{"formula": "low-cristobalite SiO2(101) (single-silanol coverage: 4.9 nm⁻²)", "case": "band of the O-H stretch of weakly hydrogen-bonded OH bonded to Si (the higher in wavenumber of 2 such; 3 modes per cell) at the reacting site before the step Al-O-H* + HfCl4 → Al-O-HfCl3* + HCl (earlier: AlMe3 monomer binds at O-H and loses Me as CH4, then H2O replaces the grafted group's Me with OH, releasing CH4 (twice)), simulation cell of 1.6 nm²", "xc": "rev-vdW-DF2", "remark": "such values missed their lab check in r2SCAN+rVV10", "intensity-weighted band centre (harmonic) [1/cm]": 3634}